Calculated properties

- Cu-site Cl at the symmetric tilt grain boundary with (101) boundary plane and [010] tilt axis in θ-CuAl2, area per solute atom of 0.92 nm²: r²SCAN (remark: not checked against measurements; a lower structure of the clean boundary exists; may depend strongly on the coverage; the solute relaxes over 1 Å off that site) segregation energy from its most stable form, off the lattice sites beside an empty Cu site, in bulk CuAl2 (negative if bound) (most stable site) -1.21 eV